Computed values

With r2SCAN, we obtain for a Zn atom (neighbours O at 1.89, 1.98, 2.05 and 2.13 Å; nearest metal In at 2.83 Å; 2.56 Å from the defect) at interstitial H (charge 0; as H on metal; nearest metals Zn at 1.8 Å, Ga at 2.2 Å, Zn at 2.4 Å, Zn at 2.6 Å and Ga at 2.7 Å) in amorphous InGaZnO4 (cooled at 3 K/ps) (remark: a learned potential made the glass; the isotropic part lacks core polarization; this form is never the stable one in HSE06) an A_iso(⁶⁷Zn) of -12.2 MHz, a ⁶⁷Zn HFC tensor principal value of least magnitude of -11.8 MHz, an intermediate-magnitude principal component of the zinc-67 hyperfine interaction of -12.2 MHz and a largest-magnitude principal value of the ⁶⁷Zn hyperfine tensor of -12.7 MHz.